Simulation summary

According to LAK on r2SCAN geometries, an H atom (neighbours Ga at 1.65 Å (which has 4 O), In at 2.01 Å (5 O); nearest O at 2.65 and 2.75 Å) at an O vacancy holding one H (charge +1; as H on metal; the missing O was bonded to 1 In and 2 Ga; nearest metals Ga at 2.0 Å, In at 2.1 Å, Ga at 3.0 Å, Ga at 3.1 Å and Ga at 3.6 Å) in amorphous In-Ga oxide (In:Ga = 1:5) (remark: such values missed their lab check, which had only other elements; a learned potential made the glass) has a ²H quadrupole coupling constant C_Q of 0.059 MHz and an asymmetry parameter of the nuclear quadrupole interaction of 0.45. At the PBEsol on HSE06 geometries level, the (V$_{\mathrm{Si}}$ + F$_{\mathrm{O}}$) complex in zircon-type O$_{4}$SiZr (charge 0, spin 1/2, about Cs symmetry, nucleus: Si with 4 O at 1.62 to 1.64 Å, 4.33 Å from the atom with the most spin, mean of 2 alike) (remark: the isotropic part lacks core polarization) shows a ²⁹Si isotropic hf coupling (A$_{xx}$ + A$_{yy}$ + A$_{zz}$)/3 of 0.70 MHz and a ²⁹Si dipolar hyperfine coupling T (A∥ = a$_{iso}$ + 2T) of -0.13 MHz. At the HSE06 level, an added S atom (bonded to 3 Ga at 2.23 to 2.25 Å; 0.6 Å into the GaN from the interface at the N face (000-1) of GaN) at an N dangling bond (backed by three Ga) with S in place of the N (charge 0; 0.6 Å into the GaN from the interface at the N face (000-1) of GaN) in a stack of Al2SiO5 on GaN(0001) (remark: one small model of the interface) shows an IAO-derived net atomic charge q(S) in the ground state of -0.14 e. At the r2SCAN+rVV10 level, an N atom (bonded to 2 C and Hf; one of 2 alike) of intact adsorbed Hf(NEtMe)4 on bare Si(100) p(2×2) surface with tilted dimers (coverage = 0.42/nm2) shows a N–C bond length of 1.46 angstrom, a N–Hf bond length of 2.04 angstrom and a vertical offset Δz from the highest non-H atom of the pre-adsorption surface of 3.5 angstrom.